Calculated properties

crystal, symmetry, system, theory, remark, surface energy [J m-2]
CrTi2ZrN4, R3m, "(11-20) surface, 7.6 Å film", BLYP, doubtful: it includes the strain energy of another functional's geometry, 2.11
Ca3TaN3(001) surface, Cmcm, 12.7 Å thick, vdW-DF-cx, doubtful: it includes the strain energy of another functional's geometry, 0.97
BaCu2P2(100) surface, I4/mmm, 7.9 Å thick, MACE-MPA-0 (machine-learned potential), -, 0.46
Hf6Fe5Ni(001) surface, Immm, 6.6 Å thick, SevenNet-0 (machine-learned potential), -, 2.33
LaFeSi2(11-20) surface, R-3m, 3.9 Å thick, DFT-r2SCAN, doubtful: it includes the strain energy of another functional's geometry, 1.26
TiV2Ru(110) surface, F-43m, 8.5 Å thick, PET-OMAD-S (machine-learned potential), -, 2.54
LuCo2Ge2(100) surface, I4/mmm, 7.7 Å thick, PET-OMat-S (machine-learned potential), -, 1.69
Sn4SbAs2(101) surface, I-42m, 10.5 Å thick, DFT-HSE06, doubtful: it includes the strain energy of another functional's geometry, 0.44
Y2Ge3(001) surface, Immm, 8.3 Å thick, r2SCAN+SOC, -, 1.82
AuAlS2(101) surface, P4_2/m, 12.5 Å thick, WC, doubtful: it includes the strain energy of another functional's geometry, 0.45
Hf2ZrC2N(10-10) surface, P-3m1, 5.6 Å thick, DFT-PBEsol, -, 4.02
Sr3SeTe2(001) surface, Immm, 20.6 Å thick, optB88-vdW, doubtful: it includes the strain energy of another functional's geometry, 0.75
Sc3Ni2Ga(101) surface, P4/mmm, 12.0 Å thick, PET-OMat-S (machine-learned potential), -, 1.51
MnGaB, Cmmm, "(110) surface, 5.5 Å film", DFT-r2SCAN, "doubtful: the cells may be in different spin or electronic states, so their differences needn't come from the stated change", 1.67
CaIrGa3(100) surface, I4mm, 4.2 Å thick, DFT-HSE06, doubtful: it includes the strain energy of another functional's geometry, 0.96
ZrAg2In(110) surface, P4mm, 6.8 Å thick, DFT-r2SCAN, -, 1.14
IrNiO4(110) surface, I4_1md, 8.8 Å thick, DFT (LDA), doubtful: it includes the strain energy of another functional's geometry, 2.13
HfNb2P(010) surface, Cmcm, 4.9 Å thick, DFT-PBEsol, -, 2.42
MgHg2SeTe2(010) surface, Cm, 4.5 Å thick, DFT-PBEsol, -, 0.20
Fe2Co2Al7(010) surface, C2/m, 3.7 Å thick, DFT-PBEsol, -, 2.34
Sc8PdCu2(110) surface, C2/m, 8.9 Å thick, DFT-HSE06, doubtful: it includes the strain energy of another functional's geometry, 1.54
TaPdZn2(110) surface, P4/mmm, 6.1 Å thick, SevenNet-0 (machine-learned potential), -, 1.64
SrScCuTe3(010) surface, P2_1/m, 8.4 Å thick, DFT-r2SCAN, -, 0.52
SrOs2O6(10-11) surface, P-31m, 10.2 Å thick, r2SCAN+D3(BJ)-ATM, -, 0.87
PtPd5GeSi2(010) surface, Amm2, 11.2 Å thick, DFT-HSE06, doubtful: it includes the strain energy of another functional's geometry, 1.45
Pt3Au(110) surface, Pmmm, 11.4 Å thick, DFT-r2SCAN, -, 1.48
PbBrI(100) surface, Pnma, 8.7 Å thick, PET-MAD-S 1.6+D3(BJ) (machine-learned potential), -, 0.22
CaCo2As2(101) surface, I4/mmm, 7.4 Å thick, DFT-PBEsol, -, 1.18
Ca6SeTe5(010) surface, C2/m, 19.8 Å thick, MACE-MPA-0 (machine-learned potential), -, 0.57
BaCa2P2(10-11) surface, P-3m1, 14.5 Å thick, r2SCAN+D3(BJ)-ATM+SOC, doubtful: it includes the strain energy of another functional's geometry, 0.60
RbSbO2(001) surface, C2/c, 7.0 Å thick, MACE-MPA-0 (machine-learned potential), -, 0.27
Zr5Mo(110) surface, P4/mmm, 7.0 Å thick, MACE-MPA-0 (machine-learned potential), -, 1.53